DFT results

crystal & symmetry & case & method & result \\
\hline
Mg₈Pd₂Ag₄SnSi & C2/m & - & MGGAC & N(E) within ~0.4 eV of EF 0.267 states/eV per atom \\
AgCu2SbSe4 & I-42m & Sn substituting for Sb, 1 in 4 & HSE06 & N(E) within ~0.4 eV of EF 0.256 states/eV per atom \\
Fe4PtNi3 & P4/mmm & neutral Fe vacancy, 32-atom cell & PBEsol & N(E) within ~0.4 eV of EF 0.896 states/eV per atom; electron spin polarization in an energy window around EF -30.16 %; cell spin magnetic moment 48.8 Bohr magnetons; max. atomic spin moment ms 2.793 Bohr magnetons \\
La₂Ir₄CoAs₃ & P4̄m2 & - & PBEsol & N(E) within ~0.4 eV of EF 0.605 states/eV per atom; electron spin polarization in an energy window around EF -21.04 %; max. atomic spin moment ms 1.559 Bohr magnetons \\